Simulation summary

1. Au$_4$Ag$_3$La$_2$ (space group Fmmm): DFT-r2SCAN nearest-neighbour Ag–Ag distance 2.75 Å, nearest-neighbour Au–Au distance 2.89 Å, shortest La–Au distance 3.14 Å
2. Bi$_2$AuHf$_6$ (space group P$\bar{6}$2m): DFT-r2SCAN enthalpy of formation -0.3 eV per atom